DFT results

Compound & Space group & Theory & Remark & net magnetic moment μ [μB per atom] \\
\hline
Cu2SiSeS2 & Imm2 & r2SCAN+rVV10 & - & 0.00 \\
Pd6CuSb & Fm-3m & r2SCAN & - & 0.00 \\
RbNa(OH)2 & I4/mcm & r2SCAN+rVV10 & - & 0.00 \\
AsO4PbRb & P21/m & r2SCAN & - & 0.00 \\
AgBiO2 & P21/m & r2SCAN+D4 & - & 0.00 \\
NaO8V4 & Cm & r2SCAN+U & - & 0.38 \\
MgZr6Sn & P-6m2 & PBEsol & - & 0.00 \\
CsNaS & P4/nmm & r2SCAN & - & 0.00 \\
Ba15Cu32O32Pb & I-4m2 & HSE06 & - & 0.00 \\
LiMnO6Si2 & C2/c & r2SCAN+U & - & 0.00 \\
cubic antiperovskite Ca3NP & - & HSE06 & - & 0.00 \\
B2CS & I-42d & r2SCAN & - & 0.00 \\
MgInGaTe4 & I-4 & r2SCAN+rVV10 & - & 0.00 \\
Ag2CuMg & I4/mmm & r2SCAN & - & 0.00 \\
CuInSe4Zn2 & I-4 & r2SCAN+rVV10 & - & 0.00 \\
BiIn2Te3 & P-3m1 & r2SCAN+rVV10 & - & 0.00 \\
BiIrSe & P213 & r2SCAN+rVV10 & - & 0.00 \\
AlNbNi & Amm2 & r2SCAN & the magnetic order is undecided & 0.22 \\
BaCu9Ge4 & I4/mcm & r2SCAN & - & 0.00 \\
Pd8Ga2Te & C2/m & r2SCAN & - & 0.00 \\
CuFe3Hf2 & P63/mmc & r2SCAN & - & 0.00 \\
Au2HfAl & Fm-3m & r2SCAN & - & 0.00 \\
ScAg3Zn8 & P3m1 & LDA & - & 0.00 \\
Be17Zr2 & R-3m & r2SCAN & - & 0.00 \\
AgBO4Zn2 & P1 & r2SCAN+rVV10 & - & 0.00 \\
CMn3Si & Cmcm & r2SCAN & - & 1.48 \\
Ni5Pd2 & Ibam & r2SCAN & - & 0.65 \\
NbW15Rh48 & Fmm2 & r2SCAN & - & 0.00 \\
Ba15CaO4F24 & Cm & r2SCAN & - & 0.00 \\
BeCu2GeTe4 & I-4 & r2SCAN+rVV10 & - & 0.00 \\
B3MnTa & Cmcm & r2SCAN & - & 0.00 \\
CaCu2O4 & I41/amd & r2SCAN+U+rVV10 & - & 0.00 \\